Calculated properties

CCSD(T)//ωB97X-D3(BJ) predicts that the gas-phase dissociative electron attachment e⁻ + P(tBu) → P⁻ + tBu (remark: not checked against measurements) has a thermochemical reaction threshold ΔE(0 K) of 1.69 eV. PBE0-D3(BJ)//ωB97X-D3(BJ) predicts that the gas-phase dissociative ionization e⁻ + MeNO2 → NO2 + CH3⁺ + 2 e⁻ (parent molecule: nitromethane) has a thermochemical reaction threshold ΔE(0 K) of 12.45 eV. PBE0-D3(BJ)//ωB97X-D3(BJ) predicts that the gas-phase dissociative electron attachment e⁻ + AlMe(OMe) → AlMe + OCH3⁻ (remark: not checked against measurements) has a thermochemical reaction threshold ΔE(0 K) of 1.94 eV. r2SCAN-D4//ωB97X-D3(BJ) predicts that the gas-phase dissociative electron attachment e⁻ + Nb(SiH3)Cl4 → Nb(SiH3)Cl3⁻ + Cl (remark: not checked against measurements) has a thermochemical reaction threshold ΔE(0 K) of 0.97 eV. PBE0-D3(BJ)//ωB97X-D3(BJ) gives dissociative electron capture by gaseous Bi(NH2)3 to form the Bi(NH2)2⁻ anion and neutral NH2 (remark: not checked against measurements) a thermochemical reaction threshold ΔE(0 K) of 1.37 eV. CCSD(T)//ωB97X-D3(BJ) gives dissociative ionization of gaseous LaCl3(NH3) to LaCl3⁺ + NH3 + 2e⁻ by electron impact (remark: not checked against measurements) a thermochemical reaction threshold ΔE(0 K) of 11.43 eV. B2GP-PLYP-D3(BJ)//ωB97X-D3(BJ) gives the gas-phase dissociative electron attachment e⁻ + MeSO3H → CH2SO2OH + H⁻ (parent molecule: methanesulfonic acid) (remark: not checked against measurements) a thermochemical reaction threshold ΔE(0 K) of 3.87 eV. PBE0-D3(BJ)//ωB97X-D3(BJ) gives ion-pair production in the gas phase (e + WF2Cl4 → WFCl4⁺ + F⁻ + e) (remark: not checked against measurements) a thermochemical reaction threshold ΔE(0 K) of 9.25 eV. B2GP-PLYP-D3(BJ)//ωB97X-D3(BJ) gives the gas-phase ion-pair formation e⁻ + AlMe3(NHMe2) → AlMe2(NHMe2)⁺ + CH3⁻ + e⁻ (remark: not checked against measurements) a thermochemical reaction threshold ΔE(0 K) of 8.32 eV. ωB97M-V//ωB97X-D3(BJ) gives the gas-phase dissociative electron attachment e⁻ + Ti(CH2SiMe3)Cl3 → Ti(CH2SiMe3)Cl2 + Cl⁻ (remark: not checked against measurements) a thermochemical reaction threshold ΔE(0 K) of 0.47 eV. PBE0-D3(BJ)//ωB97X-D3(BJ) gives dissociative ionization of gaseous Rh(SiH3)(CO)3 to Rh(CO)3⁺ + SiH3 + 2e⁻ by electron impact (remark: not checked against measurements) a thermochemical reaction threshold ΔE(0 K) of 10.30 eV. r2SCAN-D4//ωB97X-D3(BJ) gives the gas-phase dissociative ionization e⁻ + SnCl2(SMe2) → SnCl2 + Me2S⁺ + 2 e⁻ (remark: not checked against measurements) a thermochemical reaction threshold ΔE(0 K) of 9.29 eV. ωB97M-V//ωB97X-D3(BJ) predicts that the gas-phase dissociative electron attachment e⁻ + BH(OtBu) → BH + OtBu⁻ (remark: not checked against measurements) has a thermochemical reaction threshold ΔE(0 K) of 3.31 eV. ωB97M-V//ωB97X-D3(BJ) gives ion-pair production in the gas phase (e + YOBr → YO⁺ + Br⁻ + e) (remark: not checked against measurements) a thermochemical reaction threshold ΔE(0 K) of 6.88 eV. ωB97M-V//ωB97X-D3(BJ) predicts that the CN⁻ + F dissociation channel of electron attachment to an isolated FCN molecule (parent molecule: cyanogen fluoride) (remark: not checked against measurements) has a thermochemical reaction threshold ΔE(0 K) of 1.33 eV. PBE0-D3(BJ)//ωB97X-D3(BJ) predicts that dissociative ionization of gaseous Al(NCO)3 to Al(NCO)2⁺ + NCO + 2e⁻ by electron impact (remark: not checked against measurements) has a thermochemical reaction threshold ΔE(0 K) of 12.87 eV. r2SCAN-D4//ωB97X-D3(BJ) predicts that the gas-phase dissociative electron attachment e⁻ + AlMe2(NSi2H6) → AlMe(NSi2H6)⁻ + CH3 (remark: not checked against measurements) has a thermochemical reaction threshold ΔE(0 K) of 2.00 eV. CCSD(T)//ωB97X-D3(BJ) predicts that the gas-phase dissociative electron attachment e⁻ + CoCp → Co⁻ + Cp (remark: not checked against measurements) has a thermochemical reaction threshold ΔE(0 K) of 2.42 eV. B2GP-PLYP-D3(BJ)//ωB97X-D3(BJ) gives the ionizing electron–AlO(OH) collision producing AlO + OH⁺ + 2e in the gas phase (remark: not checked against measurements) a thermochemical reaction threshold ΔE(0 K) of 17.89 eV. PBE0-D3(BJ)//ωB97X-D3(BJ) predicts that the gas-phase dissociative electron attachment e⁻ + AsH2(OiPr) → AsH2 + OiPr⁻ (remark: not checked against measurements) has a thermochemical reaction threshold ΔE(0 K) of 1.09 eV. B2GP-PLYP-D3(BJ)//ωB97X-D3(BJ) gives the fragmentation of gaseous TaCl2(NH2) into TaCl2 and NH2⁻ upon electron capture (remark: not checked against measurements; a ground state's spin is unsure) a thermochemical reaction threshold ΔE(0 K) of 3.84 eV. PBE0-D3(BJ)//ωB97X-D3(BJ) predicts that the gas-phase dissociative ionization e⁻ + triaz → (CH3)2CHNN + NiPr⁺ (rearranged) + 2 e⁻ (parent molecule: the neutral radical of the 1,3-diisopropyltriazenido ligand) (remark: not checked against measurements) has a thermochemical reaction threshold ΔE(0 K) of 8.19 eV. CCSD(T)//ωB97X-D3(BJ) gives the gas-phase electron-impact dissociative ionization e + AlH3(PH3) → AlH2(PH3)⁺ + H + 2e (remark: not checked against measurements) a thermochemical reaction threshold ΔE(0 K) of 9.47 eV. B2GP-PLYP-D3(BJ)//ωB97X-D3(BJ) predicts that the gas-phase dissociative electron attachment e⁻ + Zr(iPr)Cl3 → ZrCl3⁻ + iPr (remark: not checked against measurements; a ground state's spin is unsure; spin-contaminated) has a thermochemical reaction threshold ΔE(0 K) of 1.45 eV. ωB97M-V//ωB97X-D3(BJ) predicts that Sn–Br bond cleavage on electron attachment to gas-phase SnBr giving Br⁻ and neutral Sn (remark: not checked against measurements; an atom's spin-orbit lowering may be too small) has a thermochemical reaction threshold ΔE(0 K) of 0.05 eV. CCSD(T)//ωB97X-D3(BJ) predicts that the gas-phase electron-impact dissociative ionization Ir(NO) + e⁻ → Ir⁺ + NO + 2e⁻ (remark: not checked against measurements; a large triples correction; includes a large, rough spin-orbit shift; a ground state's spin is unsure) has a thermochemical reaction threshold ΔE(0 K) of 11.58 eV. PBE0-D3(BJ)//ωB97X-D3(BJ) predicts that the gas-phase dissociative electron attachment e⁻ + SiMe2(OMe) → SiMe2 + OCH3⁻ (remark: not checked against measurements) has a thermochemical reaction threshold ΔE(0 K) of 2.37 eV. PBE0-D3(BJ)//ωB97X-D3(BJ) predicts that the gas-phase dissociative electron attachment e⁻ + GeMe3(O2CH) → GeMe2(O2CH)⁻ (rearranged) + CH3 (remark: not checked against measurements) has a thermochemical reaction threshold ΔE(0 K) of 1.38 eV. r2SCAN-D4//ωB97X-D3(BJ) predicts that the gas-phase dissociative ionization e⁻ + SiH3(CH2SiMe3) → SiH3⁺ + CH2SiMe3 + 2 e⁻ (remark: not checked against measurements) has a thermochemical reaction threshold ΔE(0 K) of 11.78 eV. CCSD(T)//ωB97X-D3(BJ) predicts that the gas-phase dissociative electron attachment e⁻ + PH2(SMe) → PH2 + SMe⁻ (remark: not checked against measurements) has a thermochemical reaction threshold ΔE(0 K) of 0.88 eV. B2GP-PLYP-D3(BJ)//ωB97X-D3(BJ) predicts that the gas-phase dissociative electron attachment e⁻ + NHSiMe3 → (CH3)2SiNH + CH3⁻ (parent molecule: trimethylsilylaminyl radical) (remark: not checked against measurements) has a thermochemical reaction threshold ΔE(0 K) of 1.75 eV. PBE0-D3(BJ)//ωB97X-D3(BJ) predicts that ion-pair production in the gas phase (e + GeH2F → GeHF⁺ + H⁻ + e) (remark: not checked against measurements) has a thermochemical reaction threshold ΔE(0 K) of 10.93 eV.